Simulation summary

## tetragonal BaTiO3 (space group P4mm), Lu substituting for Ba, 1 in 8
PET-OMat-S (machine-learned potential) results
substitution energy E_sub: -0.78 eV

## ZrIn2, thin film exposing the (001) face, ~14 Å thick, outermost In replaced by Al
HISS results
average DOS within approximately ±0.2 eV of the Fermi level: 0.285 states/eV per atom

## Cu5Pd3Sn3 (space group Cm)
r²SCAN results
volume per atom: 15.1 Å3/atom

## Sr4Sb2O (space group I4mm)
PBEsol results
hole conductivity effective mass (directional harmonic mean): 0.263 m_e
G_VRH: 27.06 GPa
VRH Young's modulus: 66.90 GPa
elastic stiffness c11: 92.92 GPa
elastic stiffness c12: 21.63 GPa

## RbNaHgF6 (space group P312)
PET-MAD-S 1.6 (machine-learned potential) results
frequency of the lowest Γ-point optical mode (negative values denote imaginary frequencies): 48.19 cm-1

## Mg4La2AuAg (space group Amm2), Al substituting for Mg (next to 2 Ag, 1 Au, 5 La and 4 Mg), 1 in 16
HSE06 results
average DOS within approximately ±0.4 eV of the Fermi level: 0.503 states/eV per atom

## Sc3In2Al2N7 (space group R-3m)
PBEsol results
remark: doubtful
average high-frequency dielectric constant: 9.330
zero-frequency electronic refractive index (directional average): 3.054

## Ba2LaNbO6 (space group P21/c), neutral Nb-on-La antisite, 40-atom cell
r²SCAN results
mean outward NN displacement Δr around the defect: -0.273 Å
greatest distance moved by any host atom: 0.472 Å

## La3Li3Sb4 (space group I-43d)
PBEsol results
ΔE_f: -0.91 eV atom⁻¹

## defect pyrochlore KNbO3, Cs dopant on a K site (Cs_K), sublattice concentration 1/8
HSE06 results
substitution energy E_sub: 0.59 eV

## IrCuB(100) surface (space group Fdd2), 8.6-Å-thick slab
MS-PBEl results
workfunction: 4.94 eV

## Ba2Ga3Al4Ge (space group P-4m2), Cu dopant on a Ge site (Cu_Ge), sublattice concentration 1/4
r²SCAN results
a-axis lattice constant: 4.556 Å
c: 10.86 Å
avg. dopant–NN distance (4 neighbors): 2.560 Å
ΔV_atom/V_atom: -0.929 %

## Mo2Ru5(10-11) surface (space group R-3m), 9.3-Å-thick slab
r²SCAN results
average DOS within approximately ±0.2 eV of the Fermi level: 1.218 states/eV per atom

## delafossite AgInO2 (space group R-3m)
HSE06 results
calculated maximum bandgap in the neighbourhood of the Fermi energy: 1.644 eV
calculated highest occupied to lowest unoccupied eigenvalue gap: 1.644 eV
experimental value: band gap = 1.92 eV (α, delafossite)

## Pd5HgSe (space group P4/mmm)
HSEsol results
average DOS within approximately ±0.4 eV of the Fermi level: 0.244 states/eV per atom

## Sn3Ge5Te8 (space group Cm)
rev-vdW-DF2 results
volume per atom: 29.6 Å3/atom

## ZrTa5Ru6 (space group P2/m)
r2SCAN+SOC results
remark: doubtful: it includes the strain energy of another functional's geometry
ΔE_f: -0.43 eV atom⁻¹

## TlInCdGeSe4 (space group I222)
r²SCAN results
remark: doubtful: the cell and its end members may not have kept one structure
mixing enthalpy with respect to I-42m Tl2CdGeSe4 and I-42m In2CdGeSe4: 1.159 meV per atom

## ScV3B8 (space group P6/mmm)
SCAN+rVV10 results
average DOS within approximately ±0.4 eV of the Fermi level: 0.296 states/eV per atom

## Ga6PAs5 (space group P31m), Sn dopant on an As site (Sn_As) (site 2 of 2), sublattice concentration 1/15
r²SCAN results
a-axis lattice constant: 6.904 Å
c: 6.573 Å
avg. dopant–NN distance (4 neighbors): 2.562 Å
ΔV_atom/V_atom: 1.417 %

## Y2Pd6B (space group P4/mmm), neutral B vacancy (V_B), 36 atoms/cell
r²SCAN results
mean outward NN displacement Δr around the defect: -0.050 Å
greatest distance moved by any host atom: 0.068 Å

## Mg4ZrAg5 (space group P4/mmm), (110) surface, 8.9 Å film
r²SCAN results
specific surface energy: 1.08 J m⁻²

## A15 Nb3Al (space group Pm-3n), Au dopant on a Nb site (Au_Nb), sublattice concentration 1/24
r²SCAN results
substitution energy E_sub: -0.66 eV

## Ni2Cu13 (space group P-1)
PET-OMat-S (machine-learned potential) results
G_VRH: 55.44 GPa
VRH Young's modulus: 148.3 GPa
isotropic Poisson ratio (VRH): 0.337
longitudinal sound velocity v_l (polycrystalline): 5.012 km/s
polycrystalline transverse sound velocity: 2.483 km/s
Debye temperature from elastic constants: 366.4 K